First-principles data

Compound & Space group & System & Functional & Result \\
\hline
Ag6Cu3AlIn2 & C2/m & - & HSE & density of states N(E) averaged over approximately EF ± 0.4 eV 0.250 states/eV per atom \\
Rh3PtGa2 & P2/m & neutral Ga-on-Pt antisite, 24-atom cell & r²SCAN & density of states N(E) averaged over approximately EF ± 0.4 eV 0.607 states/eV per atom \\
tI32-BaGe3 & - & - & r2SCAN+SOC & density of states N(E) averaged over approximately EF ± 0.4 eV 0.405 states/eV per atom \\
AuAg2In & I4/mmm & neutral Ag vacancy, 36-atom cell & GGA-PBEsol & density of states N(E) averaged over approximately EF ± 0.4 eV 0.296 states/eV per atom \\
La2PtAl6Si4 & #166 & - & r2SCAN+SOC & density of states N(E) averaged over approximately EF ± 0.4 eV 0.265 states/eV per atom \\
V2MoCo & Fm-3m & neutral Co vacancy, 32-atom cell & r2SCAN+rVV10 & density of states N(E) averaged over approximately EF ± 0.4 eV 0.828 states/eV per atom; spin polarization near the Fermi level 32.24 %; net μ_spin per cell 6.107 μ_B; largest atomic spin magnetic moment 1.344 μ_B \\
Zr3V3C & #227 & - & HSE & density of states N(E) averaged over approximately EF ± 0.4 eV 0.982 states/eV per atom \\
MoCrAs4 & #8 & - & r²SCAN & density of states N(E) averaged over approximately EF ± 0.4 eV 0.446 states/eV per atom \\
CaLaPdCu & Amm2 & Ba substituting for La, 1 in 6 & BEEF-vdW & density of states N(E) averaged over approximately EF ± 0.4 eV 0.693 states/eV per atom \\
La2Pd3AlSi4 & P-4m2 & - & r2SCAN+SOC & density of states N(E) averaged over approximately EF ± 0.4 eV 0.316 states/eV per atom \\
VPdNi4 & #216 & neutral N in an interstitial position, cell size N_atoms = 24 & r2SCAN+SOC & density of states N(E) averaged over approximately EF ± 0.4 eV 0.963 states/eV per atom \\
CuAl2-type Ta2Ni & - & Ag-on-Ni substitution, 1-in-8 replacement & HSE & density of states N(E) averaged over approximately EF ± 0.4 eV 0.661 states/eV per atom \\